First-principles data

| Compound | Symmetry | System | Functional | Remark | Result |
|---|---|---|---|---|---|
| CoNiAl2 | P2/m | - | MEAM (force field) | - | B0 160 GPa |
| SnBi2S2Te2 | I-4m2 | - | DFT (PBE) | - | cell volume per atom 30.4 Å3/atom |
| Ti3Pt3Ge2Si | I-4m2 | +1.5% biaxial strain parallel to (001) | DFT (PBE) | - | out-of-plane strain normal to (001) -1.774 % |
| SrHfH6 | C2/m | - | DFT (LDA) | - | lattice parameter along the a axis 6.652 Å; unit-cell edge length b 3.294 Å; lattice constant c 6.778 Å; mass density 6.892 g/cc; ⟨dNN⟩ 2.004 Å; conventional unit-cell parameter β 118.0 ° |
| GeSn2C3 | P3m1 | - | MACE-MPA-0 (machine-learned potential) | doubtful: it includes the strain energy of another functional's geometry | heat of formation 0.86 eV per atom |
| Mg5Se4Te | I-4m2 | - | PET-OMat-S+D3(BJ) (machine-learned potential) | without LO-TO splitting | maximum zone-center phonon frequency (no LO-TO splitting) 326 cm^-1 |
| SrFeGe2O6 | C2/c | - | PBE+U | - | heat of formation -2.34 eV per atom |
| SiGe7 | Amm2 | +1% uniaxial strain along [010] | hybrid DFT (HSE06) | - | computed band gap 0.43 eV |